Within hybrid DFT (HSE06), interstitial O in amorphous InGaZnO4 of low density (5.24 g/cm³) (at a site where it rests at charge 0 as a peroxide ion, with O bonded to Zn at 1.96 Å, Zn at 2.10 Å, In at 2.23 Å, and O bonded to Zn at 2.01 Å, In at 2.32 Å) (remark: a learned potential made the glass; not checked against measurements, and a related check on crystals missed; the RPA puts such levels lower in energy; one site in one model) is found to have a transition level below conduction band (0/-2) of 0.96 eV.